DFT results

At the r²SCAN on r²SCAN+rVV10 geometries level, a C atom (bonded to 2 H, C and Si) of intact adsorbed Si(nPr)(OMe)3 on hydroxylated monoclinic ZrO2(-111), with 4.5 bridging OH per nm² (coverage 0.75 per nm²) (remark: a bond of the surface opens) shows a ground-state partial charge on C from Bader analysis of -0.64 e, a Bader charge of C with the core hole (hole charge included) of -1.33 e and a change in adsorbate Bader electron population from the ground state to the core-hole state (overestimates electron transfer) of 0.14.

According to LAK on r²SCAN geometries, an O atom (bonded to 1 Ga and 3 Zn at 1.93 to 2.16 Å) in amorphous Ga-Zn mixed oxide with a molar Ga-to-Zn ratio of 1:1 (sample 8, generated by quenching, no defect introduced) (remark: such values missed their lab check; a learned potential made the glass) has a ¹⁷O NMR quadrupolar coupling parameter C_Q of 4.12 MHz.

At the PBEsol on HSE06 geometries level, H at an interstitial site next to substitutional Ge on the La site (H$_{\mathrm{i}}$–Ge$_{\mathrm{La}}$) in hexagonal La$_{2}$O$_{3}$ (space group P$\bar{3}$m1) (charge +1, spin 1/2, about Cs symmetry, nucleus: O with 1 Ge at 1.93 Å and 3 La at 2.53 to 2.58 Å, 1.93 Å from the atom with the most spin, mean of 2 alike) (remark: this charge is never the stable one) shows an isotropic hyperfine interaction with the oxygen-17 nucleus of -95.5 MHz, an A$_{dip}$(¹⁷O) (A∥ = A$_{iso}$ + 2A_dip) of -19.7 MHz, an electric quadrupole interaction constant eQV_zz/h of O-17 of -4.43 MHz and a N↑ − N↓ in the atom's Voronoi cell of 0.143 electrons.

At the HSE06 (relaxed in HSE06) + transition-state theory with r²SCAN prefactors level, Cl_O in amorphous In-Zn oxide (In:Zn = 1:3) (average over sites) (remark: a learned potential made the glass; not checked against measurements; a lower hop is often missed; one hop doesn't show how mobile it is) shows a log10 of the lowest-barrier hop rate per second, charge +1, Cl moving to another site, at 100 °C of -13.9, a log10 of the lowest-barrier hop rate per second, charge +1, Cl moving to another site, at 250 °C of -6.2 and a log10 of the lowest-barrier hop rate per second, charge +1, Cl moving to another site, at 400 °C of -1.9.